DFT results

Crystal & Symmetry & Functional & Theoretical band gap E$_{g}$ [eV] \\
\hline
CuPt-ordered GaAlAs2 & R3m & DD-RSH-CAM with spin-orbit coupling & 1.81 \\
BF$_{3}$ & P6$_{3}$/m & DFT-HSE06 & 10.72 \\
Nb$_{2}$O$_{6}$SrTa$_{2}$ & P4/mmm & DFT-r2SCAN & 0.00 \\
I$_{4}$Li$_{2}$Sr & I$\bar{4}$2m & r2SCAN+rVV10 & 3.89 \\
I$_{5}$Si$_{2}$ & P$\bar{1}$ & DFT-HSE06 & 2.59 \\
FeGeMn$_{2}$ & F$\bar{4}$3m & DFT-r2SCAN & 0.00 \\
CaO$_{4}$S & I4$_{1}$/amd & DD-r2SCANH & 10.48 \\
F$_{6}$NaV$_{2}$ & Pmn2$_{1}$ & DFT-r2SCAN & 0.00 \\